{"compound": "4H-silicon carbide", "system": "complex formed by antisite silicon on the carbon sublattice and magnesium replacing silicon (Si_C–Mg_Si), 4H polytype, charge +1, spin 1/2, on the hexagonal site of Si and the quasi-cubic site of C, about Cs symmetry, nucleus: Si with 3 C at 1.87 to 1.90 Å and 1 Si at 2.30 Å, 2.3 Å from the atom with the most spin", "method": "HSE", "remark": "this charge is never the stable one; the isotropic part lacks core polarization", "isotropic ²⁹Si hyperfine coupling a [MHz]": 10.0, "axial ²⁹Si hyperfine coupling b (A∥ = a + 2b) [MHz]": 0.46}
{"compound": "β-silicon nitride", "system": "iridium replacing silicon (Ir_Si), charge 0, spin 1/2, about Cs symmetry, nucleus: Si with 4 N at 1.71 to 1.76 Å, 2.97 Å from the atom with the most spin, mean of 2 alike", "method": "PBEsol on HSE06 geometries", "remark": "the isotropic part lacks core polarization", "isotropic ²⁹Si hyperfine coupling a [MHz]": -16.4, "axial ²⁹Si hyperfine coupling b (A∥ = a + 2b) [MHz]": -1.11}
{"compound": "diamond cubic Si", "space_group": "Fd-3m", "system": "Au on Si's site next to interstitial Mn, charge 0, spin 2, about Cs symmetry, nucleus: Si with 4 Si at 2.35 to 2.42 Å and 1 Mn at 2.77 Å, 2.77 Å from the atom with the most spin", "method": "r2SCAN on HSE06 geometries", "remark": "sensitive to the k-mesh; the isotropic part lacks core polarization", "isotropic ²⁹Si hyperfine coupling a [MHz]": -4.00, "axial ²⁹Si hyperfine coupling b (A∥ = a + 2b) [MHz]": -1.19}
{"compound": "wurtzite GaN", "space_group": "P63mc", "system": "Fe on Ga's site next to Si on Ga's site, charge +1, spin 5/2, about C1 symmetry, nucleus: Si with 4 N at 1.77 to 1.79 Å, part of the defect, 3.18 Å from the atom with the most spin", "method": "DD-PBE0 on HSE06 geometries", "remark": "the isotropic part lacks core polarization", "isotropic ²⁹Si hyperfine coupling a [MHz]": -2.19, "axial ²⁹Si hyperfine coupling b (A∥ = a + 2b) [MHz]": -0.47}
{"compound": "zincblende SiGe", "system": "manganese replacing silicon (Mn_Si), an ordered alloy, charge 0, spin 3/2, about C3v symmetry, nucleus: Si with 4 Ge at 2.40 Å, 7.84 Å from the atom with the most spin, mean of 6 alike", "method": "HSE", "remark": "may be spin-contaminated; sensitive to the k-mesh; the isotropic part lacks core polarization", "isotropic ²⁹Si hyperfine coupling a [MHz]": 1.01, "axial ²⁹Si hyperfine coupling b (A∥ = a + 2b) [MHz]": 0.61}
{"compound": "alpha-quartz silica", "space_group": "P3221", "system": "technetium replacing silicon (Tc_Si), charge +1, spin 1, about C2 symmetry, nucleus: Si with 4 O at 1.59 to 1.66 Å, 3.23 Å from the atom with the most spin, mean of 2 alike", "method": "r2SCAN on HSE06 geometries", "remark": "the isotropic part lacks core polarization", "isotropic ²⁹Si hyperfine coupling a [MHz]": -7.18, "axial ²⁹Si hyperfine coupling b (A∥ = a + 2b) [MHz]": -1.00}
{"compound": "Si2N2O", "space_group": "Cmc21", "system": "vanadium (V, which isn't a vacancy) on Si's site, charge 0, spin 1/2, about C1 symmetry, nucleus: Si with 1 O at 1.62 Å and 3 N at 1.71 to 1.73 Å, 3.07 Å from the atom with the most spin", "method": "r2SCAN on HSE06 geometries", "remark": "the isotropic part lacks core polarization", "isotropic ²⁹Si hyperfine coupling a [MHz]": -11.2, "axial ²⁹Si hyperfine coupling b (A∥ = a + 2b) [MHz]": -0.66}
{"compound": "HfZrO4", "space_group": "Pc", "system": "N on O's site next to Si on Hf's site, polar orthorhombic phase, Hf and Zr in alternate (001) planes, charge +2, spin 1/2, on the O site with 2 Hf and 2 Zr at a mean 2.19 Å, about C1 symmetry, nucleus: Si with 3 O at 1.64 to 1.66 Å and 1 N at 1.81 Å, part of the defect, 1.81 Å from the atom with the most spin", "method": "r2SCAN on HSE06 geometries", "remark": "the isotropic part lacks core polarization", "isotropic ²⁹Si hyperfine coupling a [MHz]": 28.0, "axial ²⁹Si hyperfine coupling b (A∥ = a + 2b) [MHz]": 0.72}
{"compound": "zircon (ZrSiO4)", "system": "complex formed by an oxygen vacancy defect and phosphorus replacing silicon (v_O–P_Si), charge 0, spin 1/2, about Cs symmetry, nucleus: Si with 4 O at 1.62 to 1.63 Å, 7.3 Å from the atom with the most spin", "method": "r2SCAN on HSE06 geometries", "remark": "the isotropic part lacks core polarization", "isotropic ²⁹Si hyperfine coupling a [MHz]": -8.72, "axial ²⁹Si hyperfine coupling b (A∥ = a + 2b) [MHz]": -0.52}